| Crystal | Case | Method | Remark | Lower bound on log10(r_uptake on Mo(110) / r_uptake on Si3N4) at 250 °C | Upper limit of the common logarithm of the uptake rate on Mo(110) divided by that on Si3N4, 250 °C |
|---|---|---|---|---|---|
| bare Mo(110) vs. amorphous Si3N4, NH2 and NH densities 4.3 and 4.3 nm⁻² | initial uptake of MoO2Cl2 after the inhibitor HCOOH (100 Pa; a full layer wherever it stays), precursor at 10 Pa | transition-state theory on optB88-vdW//r2SCAN+rVV10 (no better than guessing on published processes) | r2SCAN+rVV10 missed its lab check on sticking probabilities; first steps on ideal surfaces, not a film's selectivity; one patch of a glass that a learned potential made; the limits are for a further step that takes 1 s or no time; the slab has a lower form; this approach missed its lab check on selectivity; uptake on Si3N4 is rough | -12.2 | 3.1 |